First-principles data

Crystal & Space group & System & Theory & Remark & Result \\
\hline
Os2WAl & Fm-3m & (331) surface & r²SCAN+rVV10 & - & work function φ 5.02 eV \\
KSr4GdYAl(BO3)6 & P1 & - & r2SCAN & - & volume 12.0 A^3/atom \\
Zr2AuN & Cmcm & (150) surface & r2SCAN & - & surface energy per unit area 1.65 J/m² \\
BaRu2O6 & P-31m & - & r2SCAN & - & largest atomic magnetic moment 1.38 Bohr magnetons; volume magnetization μ0M 0.00 T; energy change from FM to the most stable non-FM ordering -254 meV per magnetic atom \\
Zn2Ga2S5 & P1 & - & r2SCAN & - & volume 20.7 A^3/atom \\
Ba2MgSe3 & Pnma & (001) surface & r²SCAN+rVV10 & - & surface energy per unit area 0.56 J/m² \\
La3Mg3HfNbO12 & Ia-3 & - & HSE06 & - & calculated direct band gap 5.37 eV \\
W8CdZn & C2/m & - & r2SCAN & - & ΔHf 0.06 eV/atom \\
Ni11OsP4 & P1 & (1-10) surface, nonmagnetic calculation & r2SCAN & - & surface energy per unit area 1.85 J/m² \\
Ba2ScTeO6 & Fm-3m & - & r2SCAN & the magnetic order is undecided & total magnetic moment per atom 0.00 μB per atom \\
FeIr(BO3)2 & R-3 & (10-14) surface, on: cation & r²SCAN+U & - & cation-site H2O adsorption energy -1.91 eV; cation-site NH3 adsorption energy -2.62 eV; adsorption energy difference (H2O minus NH3) at a metal or metalloid cation site 0.71 eV \\
Al2Te5 & C2/c & - & rev-vdW-DF2 & - & ΔHf -0.30 eV/atom \\
Th6Pd16In7 & Fm-3m & - & r2SCAN & - & bulk modulus B 120 GPa \\
Zn2Ge3O8 & Cc & - & r2SCAN & - & total magnetic moment per atom 0.00 μB per atom \\
Zr8N9 & P-3m1 & - & r2SCAN & - & ΔHf -1.83 eV/atom \\
gadolinium tungstate & Pbcn & - & r2SCAN & - & shear elastic modulus 15 GPa; Young's modulus (Y) 40 GPa \\